* RuCo2CuRh2Al6 (Pmm2): r2SCAN+rVV10 calculated band gap 0.0 eV
* Zr2Ti2Hg (Cmmm): PET-OMat-S (machine-learned potential) bulk modulus K 90 GPa
* In2SSeTe (Pm): rev-vdW-DF2 E_f -0.4 eV/atom
* SbTlF6 (R-3): LDA (remark: doubtful) m_h* (harmonic average over directions) 8.372 mₑ
* CoNi3Si4 (R3), +3% biaxial strain in the (11-20) plane: BEEF-vdW average DOS within approximately ±0.2 eV of the Fermi level 0.325 states/eV per atom
* Sn4GeS4Se6 (P3m1): MACE-MPA-0+D3(BJ) (machine-learned potential) G_Hill 17.29 GPa, E_VRH 44.21 GPa, C11 100.3 GPa, C12 41.18 GPa, C13 10.21 GPa, C33 32.98 GPa
* CdI2-type VTe2, ferromagnetic: PBEsol magnetic moment 0.3 μB per atom
* InGa6As6Sb (R3m), at 8 GPa: HSE06 calculated band gap 0.9 eV
* YGaI2Cl2 (P-1), +2% biaxial (001) strain at constant perpendicular cell length: vdW-DF (remark: doubtful) m_e* 1.39 mₑ
* YMn2B2 (I4/mmm): LDA E_f -0.4 eV/atom
* C4H4N8 (P21/c), under 1 GPa pressure: BEEF-vdW calculated band gap 2.4 eV
* PbHOBr (P63mc): HSE12 (remark: doubtful) m_h* (harmonic average over directions) 1.567 mₑ